Within LDA, r-TiO2 (rutile phase) ((111) film clamped to the lattice of WO2, space group C2/c, the ideal rutile cell's axes a ≤ b) (remark: the same calculation in r2SCAN+rVV10 missed its lab check; r2SCAN+rVV10 missed a lab check of how strain shifts anatase's soft mode; undoped rutile TiO2 comes out much too soft) is found to have a soft-mode frequency along a of 134 cm-1, a soft-mode frequency along b of 134 cm-1, a soft-mode frequency along c of 96 cm-1, a soft-mode share of the ionic permittivity along a of 0.15, a soft-mode share of the ionic permittivity along b of 0.15 and a soft-mode share of the ionic permittivity along c of 0.22.
a rutile cell of 8 TiO2 formula units with 2 Ti replaced with Sc and 1 O atom removed (lowest arrangement found, (101) film clamped to the lattice of MoO2, space group P1, the ideal rutile cell's axes) was studied in LDA (remark: the same calculation in r2SCAN+rVV10 missed its lab check; r2SCAN+rVV10 missed a lab check of how strain shifts anatase's soft mode; undoped rutile TiO2 comes out much too soft), where its soft-mode frequency along a equals 200 cm-1, its soft-mode frequency along b equals 200 cm-1, its soft-mode frequency along c equals 266 cm-1, its soft-mode share of the ionic permittivity along a equals 0.17, its soft-mode share of the ionic permittivity along b equals 0.11 and its soft-mode share of the ionic permittivity along c equals 0.22.
Within LDA, the perovskite compound SrTiO3 ((111) film clamped to the lattice of SrIrO3, space group Cc, pseudocubic axes a ≤ b ≤ c) (remark: the same calculation in r2SCAN+rVV10 missed its lab check; functionals disagree on how polar it is; the cell is polar, so this may be a frozen ferroelectric's response; r2SCAN+rVV10 missed a lab check of how strain shifts anatase's soft mode; omits the quantum motion that keeps real SrTiO3 non-polar) is found to have a soft-mode frequency along a of 31 cm-1, a soft-mode frequency along b of 31 cm-1, a soft-mode frequency along c of 31 cm-1, a soft-mode share of the ionic permittivity along a of 0.71, a soft-mode share of the ionic permittivity along b of 0.12 and a soft-mode share of the ionic permittivity along c of 0.12.
Within PBEsol, perovskite SrTiO3 with 1 Ba for Sr in 4 formula units ((001) film at +3% biaxial strain, space group Pm, pseudocubic axes a ≤ b) (remark: the same calculation in r2SCAN+rVV10 missed its lab check; for one orientation of the dopants; the cell is polar, so this may be a frozen ferroelectric's response; r2SCAN+rVV10 missed a lab check of how strain shifts anatase's soft mode; omits the quantum motion that keeps real SrTiO3 non-polar) is found to have a soft-mode frequency along a of 109 cm-1, a soft-mode frequency along b of 82 cm-1, a soft-mode frequency along c of 126 cm-1, a soft-mode share of the ionic permittivity along a of 0.11, a soft-mode share of the ionic permittivity along b of 0.16 and a soft-mode share of the ionic permittivity along c of 0.14.
a rutile TiO2 supercell (8 formula units) with 1 Er substituting for Ti and 1 F for O (lowest arrangement found, stress-free, space group Cm, the ideal rutile cell's axes a ≤ b) was studied in r2SCAN+rVV10 (remark: this method missed its lab check; the cell is polar, so this may be a frozen ferroelectric's response; undoped rutile TiO2 comes out much too soft), where its soft-mode frequency along a equals 58 cm-1, its soft-mode frequency along b equals 58 cm-1, its soft-mode frequency along c equals 125 cm-1, its soft-mode share of the ionic permittivity along a equals 0.17, its soft-mode share of the ionic permittivity along b equals 0.17 and its soft-mode share of the ionic permittivity along c equals 0.16.
Within r2SCAN+rVV10, a Ruddlesden-Popper Sr3Ti2O7 supercell (2 f.u.) containing 1 La on the Sr sublattice and 1 Sc on the Ti sublattice (lowest arrangement found, stress-free, space group P1, the ideal Ruddlesden-Popper cell's axes a ≤ b) (remark: this method missed its lab check; the cell is polar, so this may be a frozen ferroelectric's response) is found to have a soft-mode frequency along a of 61 cm-1, a soft-mode frequency along b of 61 cm-1, a soft-mode frequency along c of 198 cm-1, a soft-mode share of the ionic permittivity along a of 0.16, a soft-mode share of the ionic permittivity along b of 0.11 and a soft-mode share of the ionic permittivity along c of 0.17.
Within r2SCAN+rVV10, perovskite-phase BaTiO3 with Ca occupying 2 of the Ba sites in 8 formula units (one quasi-random cell, stress-free, space group P4mm, pseudocubic axes a ≤ b ≤ c) (remark: this method missed its lab check; the perovskite cell's tilts and polarity may come from its cation order; the cell is polar, so this may be a frozen ferroelectric's response) is found to have a soft-mode frequency along a of 52 cm-1, a soft-mode frequency along b of 52 cm-1, a soft-mode frequency along c of 171 cm-1, a soft-mode share of the ionic permittivity along a of 0.99, a soft-mode share of the ionic permittivity along b of 0.99 and a soft-mode share of the ionic permittivity along c of 0.38.
Within PBEsol, perovskite-phase SrTiO3 with Sn occupying 3 of the Ti sites in 8 formula units (one quasi-random cell, stress-free, space group P1, pseudocubic axes a ≤ b ≤ c) (remark: the same calculation in r2SCAN+rVV10 missed its lab check; functionals disagree on how polar it is; the cell is polar, so this may be a frozen ferroelectric's response; omits the quantum motion that keeps real SrTiO3 non-polar) is found to have a soft-mode frequency along a of 90 cm-1, a soft-mode frequency along b of 112 cm-1, a soft-mode frequency along c of 214 cm-1, a soft-mode share of the ionic permittivity along a of 0.16, a soft-mode share of the ionic permittivity along b of 0.13 and a soft-mode share of the ionic permittivity along c of 0.33.
the perovskite compound SrTiO3 ((110) film clamped to the lattice of SrMoO3, space group P1, pseudocubic axes a ≤ b) was studied in r2SCAN+rVV10 (remark: this method missed its lab check; the cell is polar, so this may be a frozen ferroelectric's response; its symmetry isn't settled; r2SCAN+rVV10 missed a lab check of how strain shifts anatase's soft mode; omits the quantum motion that keeps real SrTiO3 non-polar), where its soft-mode frequency along a equals 25 cm-1, its soft-mode frequency along b equals 77 cm-1, its soft-mode frequency along c equals 55 cm-1, its soft-mode share of the ionic permittivity along a equals 0.11, its soft-mode share of the ionic permittivity along b equals 0.13 and its soft-mode share of the ionic permittivity along c equals 0.11.
Within PBEsol, anatase-type TiO2 with 2 substitutional N and 1 vacancy, all on the O sublattice, per 16-formula-unit cell (lowest arrangement found, stress-free, space group Pm, the ideal anatase cell's axes a ≤ b) (remark: the same calculation in r2SCAN+rVV10 missed its lab check) is found to have a soft-mode frequency along a of 248 cm-1, a soft-mode frequency along b of 234 cm-1, a soft-mode frequency along c of 310 cm-1, a soft-mode share of the ionic permittivity along a of 0.10, a soft-mode share of the ionic permittivity along b of 0.48 and a soft-mode share of the ionic permittivity along c of 0.11.
the perovskite compound SrTiO3 ((110) film clamped to the lattice of CaRuO3, space group Imma, pseudocubic axes a ≤ b) was studied in LDA (remark: the same calculation in r2SCAN+rVV10 missed its lab check; functionals disagree on whether it's polar; r2SCAN+rVV10 missed a lab check of how strain shifts anatase's soft mode; omits the quantum motion that keeps real SrTiO3 non-polar), where its soft-mode frequency along a equals 78 cm-1, its soft-mode frequency along b equals 77 cm-1, its soft-mode frequency along c equals 157 cm-1, its soft-mode share of the ionic permittivity along a equals 0.99, its soft-mode share of the ionic permittivity along b equals 0.99 and its soft-mode share of the ionic permittivity along c equals 0.73.
Within PBEsol, r-TiO2 (rutile phase) ((110) film clamped to the lattice of RuO2, space group Cmm2, the ideal rutile cell's axes a ≤ b) (remark: the same calculation in r2SCAN+rVV10 missed its lab check; the cell is polar, so this may be a frozen ferroelectric's response; r2SCAN+rVV10 missed a lab check of how strain shifts anatase's soft mode; undoped rutile TiO2 comes out much too soft) is found to have a soft-mode frequency along a of 141 cm-1, a soft-mode frequency along b of 141 cm-1, a soft-mode frequency along c of 171 cm-1, a soft-mode share of the ionic permittivity along a of 0.61, a soft-mode share of the ionic permittivity along b of 0.61 and a soft-mode share of the ionic permittivity along c of 0.14.